Calculated properties

tetragonal V₂Co (space group I4/mcm), fixed Ta₂Co cell / DFT-HSE06 / lowest optical phonon at the zone centre (negative if imaginary): -129.1 cm⁻¹
orthorhombic K₂TaNbO₆ (space group Imm2), biaxially strained by -2% in the (010) plane / DFT-r2SCAN / lowest optical phonon at the zone centre (negative if imaginary): -184.3 cm⁻¹ / long-wavelength refractive index (mean over directions): 2.293 [experiment: KTa0.5Nb0.5O3 (alloy): refractive index 2.275 (film, at 488 nm)]
kesterite copper zinc germanium sulfide, biaxially strained by +3% in the (100) plane / DFT-r2SCAN / lowest optical phonon at the zone centre (negative if imaginary): 81.18 cm⁻¹
tetragonal MgPdZn₂ (space group P4/mmm) / HISS / lowest optical phonon at the zone centre (negative if imaginary): 113.1 cm⁻¹
tetragonal Rb₂CaCdAs₂ (space group P4̄m2) / DFT-r2SCAN / lowest optical phonon at the zone centre (negative if imaginary): 63.50 cm⁻¹ / mean lattice thermal conductivity at 300 K: 1.456 W/(m K) / lattice thermal conductivity across the c axis at 300 K: 1.738 W/(m K) / lattice thermal conductivity along the c axis at 300 K: 0.892 W/(m K) / mean lattice thermal conductivity at 300 K with a single isotope of each element: 1.466 W/(m K)
SrOBr (space group C2/m) / rVV10 / lowest optical phonon at the zone centre (negative if imaginary): 58.23 cm⁻¹
orthorhombic thallium oxychloride (TlOCl) (space group Pmmn) / r2SCAN+D3(BJ) / lowest optical phonon at the zone centre (negative if imaginary): 56.70 cm⁻¹ / mean lattice thermal conductivity at 300 K: 3.578 W/(m K) / mean lattice thermal conductivity at 300 K with a single isotope of each element: 3.593 W/(m K)
orthorhombic nickel monosilicide (space group Pnma), (100) biaxial strain, ε_∥ = +2%, ε_⊥ = 0 / PET-OMAD-S (machine-learned potential) / lowest optical phonon at the zone centre (negative if imaginary): 138.3 cm⁻¹